Calculated properties

1. Hf2Ti2VN5 (space group Imm2): DFT (LDA) magnetic moment per atom 0.00 μ_B/atom
2. FeCo7 (space group P4/mmm): DFT-r2SCAN magnetic moment per atom 1.93 μ_B/atom
3. Fe7Pt8Mn (space group Cmmm): DFT-PBEsol magnetic moment per atom 1.63 μ_B/atom
4. YMnGa3 (space group P4/mmm): DFT-PBE magnetic moment per atom 0.15 μ_B/atom
5. K2MgCrF6 (space group I4/mmm), at 5 GPa: AM05 magnetic moment per atom 0.40 μ_B/atom
6. Ti2Mn6AgO13 (space group R-3): PBE+U magnetic moment per atom 1.14 μ_B/atom
7. LaBiV2O7 (space group Imma): PBE+U magnetic moment per atom 0.09 μ_B/atom
8. ZrMn2 Laves phase, magnetic moments reversed on every other (11-20) plane: DFT (LDA) magnetic moment per atom 0.00 μ_B/atom
9. Co3Ag3Sb2 (space group P4mm): DFT-PBEsol magnetic moment per atom 0.47 μ_B/atom
10. BaMn2Bi2 (space group I4/mmm): DFT-PBE magnetic moment per atom 0.00 μ_B/atom
11. Lu2MnS4 (space group Fd-3m): DFT-PBE magnetic moment per atom 0.71 μ_B/atom
12. Ni2In-type MnCoSi, keeping the MnCoGe lattice: optB86b-vdW magnetic moment per atom 0.91 μ_B/atom
13. Co4VZrSi4 (space group C2/m), keeping the Co4HfZrSi4 lattice: optB86b-vdW magnetic moment per atom 0.09 μ_B/atom
14. δ-FeSe: DFT-HSE06 magnetic moment per atom 1.98 μ_B/atom
15. CsTiBr3 (space group P63/mmc), +3% uniaxial strain along [1-100], other dimensions held: DFT-PBE magnetic moment per atom 0.30 μ_B/atom
16. Fe4Mn (space group I4/mmm): DFT-PBEsol magnetic moment per atom 1.87 μ_B/atom